Calculated properties

At the DFT (LDA) level, a (1 0 1)-oriented tetragonal Mg3Au2In surface (P4/mmm) (12.5-Å-thick slab) shows an E_vac − E_F of 4.2 eV.

According to r2SCAN+rVV10, the (100) surface of NaCoF3 (Pnma) (11.2 Å film) (remark: not the ground state) has a theoretical bandgap of 1.6 eV.